DFT results

Task: estimate the r²SCAN with spin-orbit coupling result for tetragonal BeHgTe2 [I-42d].
Answer: overall share of the valence edge's spins on one axis in r2SCAN 50 %, spin splitting at the conduction edge in r2SCAN 5 meV and valley splitting of the valence edge in r2SCAN 0.000 meV